IrGe4(001) surface (Ccce), film thickness 5.7 Å | DFT-r2SCAN | mean distance to the nearest neighbour: 2.429 Å | distance between the film's outermost nuclei: 3.954 Å | shortest distance between two atoms: 2.417 Å
NbTaHf(100) surface (I4mm), film thickness 5.0 Å | DFT-r2SCAN | mean distance to the nearest neighbour: 2.762 Å | distance between the film's outermost nuclei: 3.239 Å | shortest distance between two atoms: 2.695 Å
RuIr3 (P4/mmm), (110) surface, 9.5 Å film | DFT-r2SCAN | mean distance to the nearest neighbour: 2.629 Å | distance between the film's outermost nuclei: 7.512 Å | shortest distance between two atoms: 2.598 Å
Ag3Mg(0001) surface (P63/mmc), film thickness 9.5 Å | DFT-r2SCAN | mean distance to the nearest neighbour: 2.891 Å | distance between the film's outermost nuclei: 7.185 Å | shortest distance between two atoms: 2.880 Å
CoNi4 (R-3m), (10-11) surface, 8.5 Å film | DFT-r2SCAN | mean distance to the nearest neighbour: 2.402 Å | distance between the film's outermost nuclei: 7.814 Å | shortest distance between two atoms: 2.382 Å
PtNi3 (I4/mmm), (100) surface, 5.4 Å film | DFT-r2SCAN | mean distance to the nearest neighbour: 2.499 Å | distance between the film's outermost nuclei: 3.585 Å | shortest distance between two atoms: 2.467 Å
AlNi5Se2 (I4/mmm), nanosheet, layer number N = 1 | r2SCAN+D3(BJ) | mean distance to the nearest neighbour: 2.353 Å | height between the outermost atoms: 6.511 Å | lattice constant a: 3.524 Å
Co2Pt6Ni (Fmmm), (010) surface, 16.8 Å film | DFT-r2SCAN | mean distance to the nearest neighbour: 2.597 Å | distance between the film's outermost nuclei: 14.90 Å | shortest distance between two atoms: 2.580 Å
Sr5CaO6 (C2/m), (010) surface, 16.1 Å film | DFT-HSE06 | mean distance to the nearest neighbour: 2.444 Å | distance between the film's outermost nuclei: 14.23 Å | shortest distance between two atoms: 2.280 Å
AgZr2Sc6(10-10) surface (P-62m), film thickness 7.3 Å | DFT-r2SCAN | mean distance to the nearest neighbour: 2.939 Å | distance between the film's outermost nuclei: 5.386 Å | shortest distance between two atoms: 2.778 Å
ReMo2WS8 (Cm), nanosheet, layer number N = 1 | r2SCAN+D3(BJ) | mean distance to the nearest neighbour: 2.392 Å | height between the outermost atoms: 3.095 Å | lattice constant a: 3.229 Å | lattice constant b: 11.00 Å
RuWTi2(110) surface (P4/mmm), film thickness 4.3 Å | DFT-r2SCAN | mean distance to the nearest neighbour: 2.547 Å | distance between the film's outermost nuclei: 2.381 Å | shortest distance between two atoms: 2.537 Å
In2Cs2As2S, film with its surfaces parallel to the (110) planes, approximately 12 Å thick, indexed in the ordered unit cell, with Tl on the outermost Cs sites | DFT-PBEsol | mean distance to the nearest neighbour: 2.756 Å | height between the outermost atoms: 10.98 Å | distance from a replaced site to the nearest atom of the rest of the film: 2.963 Å
FeLaSi2(100) surface (Cmcm), film thickness 10.3 Å | DFT-r2SCAN | mean distance to the nearest neighbour: 2.520 Å | distance between the film's outermost nuclei: 9.094 Å | shortest distance between two atoms: 2.294 Å
BiSn3In(010) surface (P21/m), film thickness 8.0 Å | DFT-PBEsol (remark: doubtful: the cells may differ in a second way, such as a distortion that only some of them made, so their differences needn't come from the stated change) | mean distance to the nearest neighbour: 3.058 Å | distance between the film's outermost nuclei: 6.701 Å
AuMgP(11-20) surface (P3m1), film thickness 4.1 Å | DFT-PBEsol | mean distance to the nearest neighbour: 2.416 Å | distance between the film's outermost nuclei: 3.658 Å | shortest distance between two atoms: 2.359 Å